## [RuI(H2O)5]2+ in water, octahedrally coordinated, doublet spin state
B3LYP-D4/C-PCM with no outer waters results
maximum harmonic vibrational wavenumber: 3787 1/cm

## a free-standing (111) film of 5 cation layers cut from polar orthorhombic (Pca21) HfO2, polar axis c, at +3% biaxial strain, with 1 × (OH⁻ added on the positive face and H⁺ added on the negative face) per 48 Å² cell
r²SCAN+rVV10 results
remark: not checked against measurements
interlayer separation Δz between cation planes 1 and 2 (plane 1 at the positive polar surface): 2.861 Å
interlayer separation Δz between cation planes 2 and 3 (plane 1 at the positive polar surface): 2.864 Å
interlayer separation Δz between cation planes 3 and 4 (plane 1 at the positive polar surface): 2.869 Å
interlayer separation Δz between cation planes 4 and 5 (plane 1 at the positive polar surface): 2.854 Å

## single gas-phase pair of neutral K and Rb atoms, lowest-energy electronic solution found, vs. two non-interacting atoms
scalar-relativistic MP2 results
remark: not checked against measurements
E_int at R = 0.4 Å: 2527.1 eV
E_int at R = 0.45 Å: 1793.3 eV
E_int at R = 0.5 Å: 1303.9 eV
E_int at R = 0.6 Å: 751.8 eV
E_int at R = 0.7 Å: 474.6 eV
E_int at R = 0.8 Å: 314.7 eV

## outward diffusion of B at the Ru/Si-terminated CsCl-type RuSi(110) surface, 1.4 B atoms/nm², from its most stable site 2.15 to 4.3 Å deep to that up to 2.15 Å deep
rev-vdW-DF2 + harmonic transition-state theory results
remark: not checked against measurements
base-10 logarithm of the rate constant in s⁻¹ at 200 °C: -10.4
base-10 logarithm of the rate constant in s⁻¹ at 300 °C: -6.2
base-10 logarithm of the rate constant in s⁻¹ at 400 °C: -3.4

## CH3O(ads) → HCHO(ads) + H(ads) on Si-terminated CoSi2(111)
RPBE//rev-vdW-DF2 results
activation barrier relative to the adsorbed reactant: 1.26 eV

## the reaction Al(CH3)2Cl* + TiF4* → Al(CH3)2ClF* + TiF3* on Al-terminated γ-TiAl(110)
RPBE//rev-vdW-DF2 results
remark: a much lower path may exist
Ea relative to separately adsorbed reactants: 1.51 eV

## bare Mo(110), reaction Ru(EtCp)2 → C14H17Ru* + H* (by C-H scission; Ru(EtCp)2 = bis(ethylcyclopentadienyl)ruthenium) at a full inhibitor layer of ethanol (bound by EtOH → C2H5O* + ½ H2; 5.9 per nm²), 1.54 nm² cell
r²SCAN+rVV10 results
remark: an unconfirmed saddle
Bader partial charge on the reacting Mo atom in the transition-state structure: 0.26 e
Bader partial charge on the reacting C atom in the transition-state structure: -0.23 e
Bader partial charge on the reacting H atom in the transition-state structure: -0.17 e

## first intermediate in the aqueous cleavage of the In-O bond of In(OH)2(H2O)-OGa(OH)2(H2O) (a cluster model of an oxide of In, Ga, Zn or Sn, such as IGZO or ITO) by HF2⁻, 3 further explicit waters, etchant at 1 mol/L, a path on which the metal first binds the new group; at this point: with the bond whole and a new group other than water on the metal
B3LYP-D4/C-PCM results
d(In–O) for the bond to the leaving group: 2.204 Å
In–F distance to the incoming group: 2.077 Å
new bond–leaving group bond angle: 97 °

## one Al atom on free-standing graphene with a single C vacancy, at the transition state for passing through
r²SCAN+rVV10 results
absolute out-of-plane displacement from the sheet mid-plane: 0.00 Å
Al Bader charge: 2.38 e
local magnetic moment on the Al atom from Hirshfeld partitioning: 0.06 Bohr magnetons
total magnetisation: 1 Bohr magnetons
nearest-neighbour Al–C distance: 1.75 Å
ΔE_def(sheet): 2.17 eV

## capture of a free electron by vapor-phase FeCl(CO)3 with dissociation to FeCl(CO)2⁻ + CO
r²SCAN-D4//ωB97X-D3(BJ) results
remark: not checked against measurements; the double hybrid and the other functionals disagree; a ground state's spin is unsure
reaction threshold energy from thermochemistry at 0 K: -1.27 eV

## silicon (100) surface, 2×1 dimer reconstruction, with one hydrogen atom on each dimer atom, inhibitor layer of butanal (bound by butanal + H* → C4H9O*), 1.18 nm² supercell
r²SCAN+rVV10 results
remark: this method missed its lab check on layers' densities and losses; this layer may not form
ΔE per molecule added, θ = 5.1 → 5.9 nm⁻²: -1.82 eV
ΔE per molecule added, θ = 5.9 → 6.8 nm⁻²: -1.56 eV

## the aqueous cleavage of the Si-F bond of Si(SiH3)3-F (a cluster model of silicon after a halogen's etch) by water (helped by NH3), 3 further explicit waters, etchant at 1 mol/L, associative path
LC-ωPBE-D3(BJ)/SMD//B3LYP-D4 results
remark: this method missed its lab check
complexation free energy at 25 °C (reactant complex minus separated reactants): 19.1 kJ mol⁻¹
relative Gibbs energy of TS1 (Si-O bond forming and H transfer, 25 °C, separated reactants taken as zero): 22.4 kJ mol⁻¹
ΔG(separated reactants → intermediate adduct) at 25 °C: 17.2 kJ mol⁻¹
free energy of the second transition state (Si–F bond breaking) relative to the isolated reactants at 25 °C: 33.8 kJ mol⁻¹
free energy of the product complex with respect to the isolated reactants at 25 °C: -5.1 kJ mol⁻¹

## cleavage of free Zr(NCO)4⁺ into Zr(NCO)3 and NCO with the charge remaining on Zr(NCO)3
ωB97M-V//ωB97X-D3(BJ) results
remark: not checked against measurements
energy change on dissociation at 0 K: 1.72 eV

## amorphous SiO2 slab with an areal density of 4.1 OH per nm², etch step (*O)3SiF + HF(g) + H2O(g) → (*O)2SiF2 + *OH + H2O(g) (HF breaking the Si-O back bond, with H2O as the proton's relay), starting geometry around one Si atom: Si-F bond of 1.59 Å, Si-O bonds of 1.60, 1.62 and 1.63 Å, in a cell of 1.45 nm²
ωB97M-V//r²SCAN+rVV10 results
remark: r2SCAN+rVV10 missed its lab check on barriers; a higher saddle may lie on the way; one patch of a glass that a learned potential made; one site of one small amorphous model; the reference surface relaxed to a lower form; the surface is metastable, as it has a lower form
activation energy from the adsorbed state: 0.74 eV
ETS − E_separated reactants: -0.47 eV
barrier for the reverse step, starting from the adsorbed products: 1.15 eV

## gaseous NbBr3, name: niobium tribromide
PBE0-D3(BJ)//ωB97X-D3(BJ) results
remark: not checked against measurements
IE_v: 7.94 eV
adiabatic ionisation potential (AIP): 7.75 eV
vertical electron affinity EA_v: 2.04 eV
adiabatic electron affinity EA_ad: 2.29 eV
vertical detachment energy (VDE) of the anion: 2.54 eV

## polar orthorhombic (Pca21) ZrO2, stress-free, uniform polarization reversal with oxygen crossing the cation planes, through Pbcm
r²SCAN+rVV10 results
remark: not checked against measurements
ferroelectric switching energy barrier: 129.1 meV per formula unit
half of the polarisation reversal 2P_s along the c-axis: 66.5 μC/cm²

## low-density amorphous structure of InGaZnO4 at 5.53 grams per cubic centimetre, Ga atom (bonded to 4 O; 3.98 Å from the defect) at an O vacancy holding one H (charge -1; as H on metal; the missing O was bonded to 3 In and 1 Ga; nearest metals Ga at 1.9 Å, In at 2.6 Å, In at 2.7 Å, In at 3.1 Å and Ga at 3.2 Å)
HSE06 on r²SCAN geometries results
remark: such values missed their lab check; a learned potential made the glass; metals trap two of the electrons, and in HSE06 such forms are almost never as stable as charge +1; includes a lasting rearrangement of the glass; the sign means little, as η is near 1
⁷¹Ga quadrupolar coupling constant C_Q: -22.0 MHz

## pristine TiN(100), reaction Ru(chd)(CO)3 → Ru(chd)(CO)2* + CO* (Ru(chd)(CO)3 = tricarbonyl(1,3-cyclohexadiene)ruthenium) at a full inhibitor layer of acetic acid (bound by AcOH → C2H3O2* + ½ H2; 5.6 per nm²), less one molecule per cell,, 1.78 nm² supercell
optB88-vdW//r²SCAN+rVV10 results
remark: not checked against measurements; from a constrained structure, not a true saddle
energy of the transition state with respect to the separated reactants: 0.08 eV
activation barrier from the adsorbed state: 1.48 eV
ΔETS = ETS(with inhibitor) − ETS(without inhibitor), best site on each surface: 0.82 eV

## breakup of the free GeCl3(OSiH3)⁻ ion into separated GeCl3 and SiH3O⁻ fragments
ωB97M-V//ωB97X-D3(BJ) results
remark: not checked against measurements
energy change on dissociation at 0 K: 2.91 eV

## stepwise complex formation [CdF3(H2O)3]⁻ + F⁻ ⇌ [CdF4(H2O)2]²⁻ + H2O in water
PBE0-D3(BJ)/SMD//B3LYP-D4 with 12 explicit outer waters results
remark: the same calculation in ωB97M-V/SMD missed its lab check; the method's mean absolute error on like measurements is 2.2 log units
log10 of the association constant at 25 °C: -3.7

## gas-phase reaction Mo(OMe)6 → Mo(OMe)5 + OMe
CCSD(T)//PBE0-D3(BJ) results
remark: not checked against measurements
ΔH_diss(298 K) of the bond: 235.1 kJ mol⁻¹

## single gas-phase pair of neutral Cl and Au atoms, lowest-energy electronic solution found, vs. two non-interacting atoms
scalar-relativistic Hartree-Fock results
remark: not checked against measurements
E_int at R = 0.3 Å: 7829.1 eV
E_int at R = 0.35 Å: 5268.3 eV
E_int at R = 0.4 Å: 3656.4 eV
E_int at R = 0.45 Å: 2589.6 eV
E_int at R = 0.5 Å: 1876.9 eV
E_int at R = 0.6 Å: 1055.0 eV

## HfSiO4 in I41/amd, Bi on Hf's site, in its lowest form at each charge
r²SCAN results
remark: not checked against measurements
lowest of the three principal elastic dipole components, charge -1, Fermi level pinned to the VBM (positive = lattice dilation): 21.3 eV
elastic dipole P_mid (intermediate eigenvalue, positive for outward expansion of the crystal), charge -1, EF = VBM: 21.3 eV
largest elastic dipole eigenvalue at charge -1, Fermi energy at the valence-band maximum (positive if the lattice expands): 22.3 eV

## a-SiBCN (8 at.% H, Si28B24N54C8H10 supercell), reaction Si-N + H2 → Si-H + H-N of one molecule with one Si-N bond, one typical reaction site, bond length 1.75 Å, first shell of the attacked Si: 4 N, of the leaving N: 1 B and 2 Si at 109° and 129° to the bond
rev-vdW-DF2 on r²SCAN+rVV10 geometries results
remark: not checked against measurements; the glass is a bond-switching model; this glass's gap and easiest reactions may be those of defects
energy of the unreacted molecule adjacent to the bond vs. the isolated molecule and guest-free glass: 0.39 eV

## Al(CH3O) adsorbed on Al-terminated Al3Ta(110)
rev-vdW-DF2 results
shortest Al(adsorbate)–Al(surface) bond length: 2.48 Å
nearest surface Ta distance from adsorbate Al: 2.63 Å
nearest surface Al distance from adsorbate O: 1.97 Å
length of the C–H bond in the adsorbed state: 1.10 Å
length of the Al–O bond in the adsorbed state: 1.85 Å
length of the C–O bond in the adsorbed state: 1.44 Å

## NH adsorbed on Ir(111)
rev-vdW-DF2 results
remark: this method missed its lab check
energy of formation from NH3(g) and H2(g): -0.21 eV

## zinc blende BP, germanium at the phosphorus position (GeP), q = -1, defect density 1×10²⁰ cm⁻³, without phonon-carrier scattering
HSE06 (partly with r²SCAN force constants) + T-matrix and Boltzmann transport results
remark: the same calculation in r2SCAN missed its lab check on dopants that give free carriers
lattice thermal conductivity κL at 300 K in the mass-only approximation for defect scattering: 229 W/(m·K)
κ_lat at 300 K with the defect modeled as a pure force-constant perturbation: 464 W/(m·K)

## [Ga(H2O)6]³⁺ + C3H3N2⁻ ⇌ [Ga(C3H4N2)(OH)(H2O)4]²⁺ + H2O in water, ligand, in any protonation state: pyrazole
PBE0-D3(BJ)/SMD//B3LYP-D4 with 12 explicit outer waters results
remark: the same calculation in ωB97M-V/SMD missed its lab check; the method's mean absolute error on like measurements is 2.2 log units
log10 of the association constant at 25 °C: 13.4

## an O vacancy in amorphous In-Ga-Zn oxide (In:Ga:Zn = 2:1:3)
DD-PBE0 results
remark: a learned potential made the glass; may be too deep; leaves out levels buried in the valence band; some of its traps are shallow in r2SCAN, and may ionise in a larger cell
standard deviation across sites of the occupied Kohn–Sham defect state energy, in the 0 charge state: 0.42 eV

## elementary step *OH → *H + *O on the Al/Rh-terminated (110) surface of RhAl
RPBE//rev-vdW-DF2 results
activation barrier relative to the adsorbed reactant: 0.87 eV

## Ru(0001) surface covered by a quarter monolayer of oxygen on hcp sites in a (2×2) pattern, reaction MoOCl4 → MoCl4* + O*, 1.01 nm² supercell
r²SCAN+rVV10 results
Bader partial charge on the reacting Ru atom in the transition-state structure: 0.14 e
Bader partial charge on the reacting Mo atom in the transition-state structure: 1.79 e
Bader partial charge on the reacting O atom in the transition-state structure: -0.88 e

## SiI + F channel of gas-phase SiFI dissociation
r²SCAN-D4//ωB97X-D3(BJ) results
remark: not checked against measurements
bond strength (BDE, 0 K): 6.05 eV